With HSE06//r²SCAN+rVV10, we obtain for Ge(100)-(2×1), with one H on each dimer atom, after adsorbing 0.8 HF per nm² (1.28 nm² cell) (remark: a rebuilt layer, which a real surface needn't reach; r2SCAN+rVV10 missed its lab check on level shifts) a highest occupied level of the slab's upper half (relative to vacuum) of -5.40 eV and a lowest unoccupied level of the slab's upper half (relative to vacuum) of -3.50 eV.